DFT results

Q: What does r²SCAN give for a neutral Mg vacancy in Mg15Cr (P-6m2) (site 2h at 1/3 2/3 0.25, Mg-rich)?
A: The unrelaxed E$_{form}$ is 0.80 eV and the total magnetic moment change ΔM is 0.1 Bohr magnetons.

Q: What does r²SCAN+rVV10 give for the Ca-Y-Rh compound Ca$_{2}$YRh (Amm2)?
A: The E$_{exf}$ per unit area is 61.8 meV/Å^2, the energy of exfoliation is 233 meV per atom, the N(E$_{F}$) of the monolayer is 0.43 per eV per atom, the vacuum level shift ΔE$_{vac}$ across the layer is 0.08 eV and the layer thickness d (between outermost atomic centres) is 5.27 Å.

Task: estimate the HSE06 result for the (10-10) surface of Ga2Al4O9 (P-3c1) (ending in O over Al2O2, from the bulk band edges).
Answer: electron affinity χ 2.2 eV

Q: What does r²SCAN give for a (001) slab of ordered GaSb$_{0.5}$P$_{0.5}$ (I$\bar{4}$2d) (outermost layer half a layer of Ga, subsurface SbP, from the bulk band edges)?
A: The electron affinity χ is 3.4 eV.

Task: estimate the r²SCAN result for the (1 0 1) tetragonal Ag$_{2}$Si$_{2}$Tb surface (I4/mmm) (terminated by half a layer of Tb, with Ag beneath).
Answer: electron work function 2.9 eV

Task: estimate the r²SCAN result for half-Heusler CuMgSb.
Answer: nearest-neighbour Cu–Sb distance 2.68 Å and nearest-neighbour Mg–Cu distance 2.68 Å

Task: estimate the r²SCAN result for a (100) slab of trirutile Ta$_{2}$ZnO$_{6}$ (outermost layer 3 O, subsurface ZnTa$_{2}$, from the bulk band edges).
Answer: ionization energy 8.0 eV

Q: What does r²SCAN with HSE06 band edges give for C on O's site in HfNb3O6 (R-3) (site 18f at 0.02 0.2 0.67, in the growth that favours it most)?
A: The formation energy (charge +2, Fermi level at VBM) is 2.97 eV and the formation energy (charge -2, Fermi level at VBM) is 5.15 eV.

Q: What does r²SCAN+rVV10 with HSE06 band edges give for substitutional Ca on the La site (Ca$_{La}$) in La$_{2}$MgZnTe$_{5}$ (lanthanum magnesium zinc telluride) (Cmc2$_{1}$) (site 4a at 0 0.11 0)?
A: The (0/-) thermodynamic transition level above the valence band edge is 0.02 eV and the (0/-) thermodynamic transition level below the conduction band edge is 1.36 eV.

Task: estimate the r²SCAN with HSE06 band edges result for substitutional Co on the Sc site (Co$_{Sc}$) in wolframite-type TaScO$_{4}$.
Answer: (0/-) thermodynamic transition level above the valence band edge 2.30 eV, (0/-) thermodynamic transition level below the conduction band edge 3.50 eV, (-/2-) thermodynamic transition level above the valence band edge 4.95 eV and (-/2-) thermodynamic transition level below the conduction band edge 0.85 eV

Q: What does r²SCAN give for a (110) slab of ordered AgAlTe$_{0.5}$S$_{1.5}$ (C2) (outermost layer Te, subsurface Al and, on the other side, outermost layer Ag, subsurface S)?
A: The average surface energy of the two slab faces is 0.45 J/m² and the isotropic part of the mean tensile surface stress is 0.2 N/m.

Task: estimate the r²SCAN+rVV10 result for a (101) slab of Ba$_{2}$MnS$_{3}$ (barium manganese sulfide) (Pnma) (outermost layer Mn, subsurface 2 S, from the bulk band edges).
Answer: ionization energy 4.9 eV

Q: What does HSE06 give for a vacant Si site (Va$_{Si}$) in alpha-quartz SiO$_{2}$ (remark: the host may rearrange around v_Si(-2); v_Si(-3) may not be converged)?
A: The (2-/3-) thermodynamic transition level above the valence band edge is 5.40 eV and the (2-/3-) thermodynamic transition level below the conduction band edge is 2.39 eV.

Q: What does r²SCAN give for a (010) slab of Ca-Pt-Zn-Al compound Ca$_{2}$Pt$_{2}$ZnAl (Ibam) (outermost layer Ca, subsurface Pt)?
A: The electron work function is 2.4 eV.

Task: estimate the r²SCAN result for a (11$\bar{2}$1) slab of Ca-Cd-Sn compound CaCdSn (P$\bar{6}$2m) (outermost layer half a layer of CdSn, subsurface Ca).
Answer: electron work function 3.6 eV

Task: estimate the r²SCAN with HSE06 band edges result for a vacant Sc site (Va$_{Sc}$) in Sc$_{4}$C$_{3}$ (scandium carbide) (I$\bar{4}$3d) (in the growth that favours it most).
Answer: formation energy (charge +3, Fermi level at VBM) 3.01 eV, formation energy (charge +2, Fermi level at VBM) 3.69 eV, formation energy (charge +1, Fermi level at VBM) 3.72 eV and formation energy (charge -3, Fermi level at VBM) 4.14 eV